AgS4UY [Imma, no. 74] was studied in r2SCAN+rVV10, where its mean Ag Bader volume equals 23.6 Å³, its mean Y Bader volume equals 14.3 Å³, its mean U Bader volume equals 19.6 Å³ and its mean S Bader volume equals 29.7 Å³.
Al3Ca2Ir [P63/mmc, no. 194] was studied in DFT (r2SCAN), where its mean Ca Bader volume equals 13.7 Å³, its mean Ir Bader volume equals 39.2 Å³ and its mean Al Bader volume equals 16.8 Å³.
Within DFT (r2SCAN), Ir5NiY6 [Cmmm, no. 65] is found to have a mean Y Bader volume of 13.9 Å³, a mean Ni Bader volume of 20.1 Å³ and a mean Ir Bader volume of 26.9 Å³.
K6Sn3As5 [Pmmn] was studied in r2SCAN+rVV10, where its mean K Bader volume equals 22.8 Å³, its mean Sn Bader volume equals 30.4 Å³ and its mean As Bader volume equals 40.1 Å³.
Within DFT (r2SCAN), B2NiRh5Zn2 [P4/mbm, no. 127] is found to have a mean Ni Bader volume of 10.6 Å³, a mean Rh Bader volume of 15.1 Å³, a mean Zn Bader volume of 11.0 Å³ and a mean B Bader volume of 6.4 Å³.
Within r2SCAN+rVV10, Cl4KNaZn [P21/m, no. 11] is found to have a mean K Bader volume of 21.3 Å³, a mean Na Bader volume of 9.8 Å³, a mean Zn Bader volume of 11.9 Å³ and a mean Cl Bader volume of 33.8 Å³.
Within DFT (r2SCAN), YTa3Se6 [P6322] is found to have a mean Y Bader volume of 15.7 Å³, a mean Ta Bader volume of 14.9 Å³ and a mean Se Bader volume of 27.7 Å³.
Within r2SCAN+rVV10, Tl3Ce2YSe6 [C2/m] is found to have a mean Tl Bader volume of 31.4 Å³, a mean Ce Bader volume of 21.3 Å³, a mean Y Bader volume of 15.5 Å³ and a mean Se Bader volume of 35.0 Å³.
LiBaBiSe3 [P21/m] was studied in r2SCAN+rVV10, where its mean Li Bader volume equals 3.6 Å³, its mean Ba Bader volume equals 28.0 Å³, its mean Bi Bader volume equals 23.6 Å³ and its mean Se Bader volume equals 37.7 Å³.
HLaMgSi [P4/nmm, no. 129] was studied in DFT (r2SCAN), where its mean La Bader volume equals 22.1 Å³, its mean Mg Bader volume equals 6.7 Å³, its mean Si Bader volume equals 37.9 Å³ and its mean H Bader volume equals 8.2 Å³.
AgZn2 [C2/m, no. 12] was studied in DFT (r2SCAN), where its mean Ag Bader volume equals 17.5 Å³ and its mean Zn Bader volume equals 13.9 Å³.
As4Cu2Hf2Pd2Zr [Pm, no. 6] was studied in DFT (r2SCAN), where its mean Hf Bader volume equals 14.2 Å³, its mean Zr Bader volume equals 14.1 Å³, its mean Pd Bader volume equals 18.5 Å³, its mean Cu Bader volume equals 13.1 Å³ and its mean As Bader volume equals 21.7 Å³.
Zr2MnPd [P4/mmm] was studied in DFT (r2SCAN), where its mean Zr Bader volume equals 16.3 Å³, its mean Mn Bader volume equals 19.5 Å³ and its mean Pd Bader volume equals 22.3 Å³.
SScSe2 [Cmcm, no. 63] was studied in r2SCAN+rVV10, where its mean Sc Bader volume equals 10.5 Å³, its mean Se Bader volume equals 22.9 Å³ and its mean S Bader volume equals 23.9 Å³.
Th3Tl5 [Cmcm] was studied in DFT (r2SCAN), where its mean Th Bader volume equals 26.8 Å³ and its mean Tl Bader volume equals 29.5 Å³.
Mo2RuSe4 [P1, no. 1] was studied in DFT (r2SCAN), where its mean Ru Bader volume equals 14.6 Å³, its mean Mo Bader volume equals 13.5 Å³ and its mean Se Bader volume equals 27.6 Å³.
AmCaO8V2 [I-4m2, no. 119] was studied in DFT (r2SCAN), where its mean Ca Bader volume equals 11.1 Å³, its mean Am Bader volume equals 15.1 Å³, its mean V Bader volume equals 7.5 Å³ and its mean O Bader volume equals 15.1 Å³.
Bi5HfY3 [P63/mcm, no. 193] was studied in r2SCAN+rVV10, where its mean Y Bader volume equals 17.5 Å³, its mean Hf Bader volume equals 17.1 Å³ and its mean Bi Bader volume equals 35.8 Å³.
PdSn4Sr2Zn3 [P-4m2, no. 115] was studied in DFT (r2SCAN), where its mean Sr Bader volume equals 20.5 Å³, its mean Pd Bader volume equals 24.2 Å³, its mean Zn Bader volume equals 19.7 Å³ and its mean Sn Bader volume equals 29.1 Å³.
MgPtSn2 [Cmcm, no. 63] was studied in DFT (r2SCAN), where its mean Mg Bader volume equals 7.6 Å³, its mean Pt Bader volume equals 29.3 Å³ and its mean Sn Bader volume equals 24.4 Å³.
BaY5Bi6 [C2/m] was studied in r2SCAN+rVV10, where its mean Ba Bader volume equals 26.9 Å³, its mean Y Bader volume equals 18.1 Å³ and its mean Bi Bader volume equals 46.6 Å³.
Within DFT (r2SCAN), Ag2SrZn2 [P4/nmm, no. 129] is found to have a mean Sr Bader volume of 20.0 Å³, a mean Ag Bader volume of 25.3 Å³ and a mean Zn Bader volume of 19.0 Å³.
Within DFT (r2SCAN), Ge2Pt2Th [P4/nmm, no. 129] is found to have a mean Th Bader volume of 21.9 Å³, a mean Pt Bader volume of 21.9 Å³ and a mean Ge Bader volume of 14.8 Å³.
Within DFT (r2SCAN), AuIn2La2 [C2/m, no. 12] is found to have a mean La Bader volume of 25.6 Å³, a mean Au Bader volume of 30.2 Å³ and a mean In Bader volume of 30.9 Å³.